Computed values

At the HSE06 hybrid DFT level, Cs2TlScF6 (cesium thallium scandium fluoride) (space group Fm-3m, #225) shows a calculated direct band gap of 6.53 eV.
At the PBEsol, harmonic level, Ba3SiO (space group R-3c, #167) (element: Ba) shows a lowest zone-centre optic phonon frequency in PBEsol (negative values denote imaginary modes) of 8 cm-1, a PBEsol wavenumber of the highest mode at q = 0 with no LO-TO correction of 298 cm-1, a min ωph(q) over cell-doubling q (PBEsol, < 0 if imaginary) of 22 cm-1, a PBEsol frequency of the most unstable phonon mode (negative, or 0 if no mode is unstable) of 0 cm-1, a maximum lattice vibrational frequency at the PBEsol level of 302 cm-1 and an average phonon frequency (PBEsol) of 124 cm-1.
According to r²SCAN+rVV10, Cs2GeBrCl3 (space group Aem2, #39) has a magnetic moment per atom of 0.00 Bohr magnetons per atom.
According to HSE06 hybrid DFT, TlInSe2 (thallium indium selenide) (space group R-3m, #166) has a calculated direct band gap of 1.07 eV. Experiment gives TlInSe2 (TlSe type, I4/mcm) a smallest direct gap of 1.36 eV (single crystal, forbidden direct transition fit, optical absorption).
According to r2SCAN meta-GGA, CsZn2Sb2 (cesium zinc antimonide) (space group I4/mmm, #139) has a r2SCAN square-wire resistivity ρ (w = 8 nm, T = 300 K) of 35.7 μΩ·cm.
At the r2SCAN meta-GGA level, CdAs2 (cadmium arsenide) (space group I4_122, #98) shows a magnetic moment per atom of 0.00 Bohr magnetons per atom.
According to r²SCAN+rVV10, ordered BiBr0.5Cl2.5 (space group C2, #5) has a volume of 29.5 Å^3/atom.
At the r2SCAN meta-GGA level, Ta2Ni3Ge (tantalum nickel germanide) (space group P6_3/mmc, #194) shows an enthalpy of formation of -0.37 eV/atom.
At the r²SCAN+rVV10 level, PdNb2Se5 (palladium niobium selenide) (space group C2/m, #12) shows an enthalpy of formation of -0.86 eV/atom.
At the r2SCAN meta-GGA level, intermetallic Li2MgGa3 (space group R-3m, #166) shows a width of the spectral range with hyperbolic behavior of 0.00 eV, a C* of 9, a CIE 1976 lightness (L*) of 81, an a* value of 1, a b* (yellowness/blueness) of -9 and a minimum plasma frequency over polarization directions of 3.53 eV.
According to r2SCAN meta-GGA, Mo6PbS8 Chevrel phase has a root mean square Fermi velocity of 1.48 10⁵ m/s and a plasma frequency anisotropy ωp,max/ωp,min of 1.26.
At the r2SCAN meta-GGA level, LiMnN (lithium manganese nitride) (space group P4/nmm, #129) shows a volume of 10.2 Å^3/atom.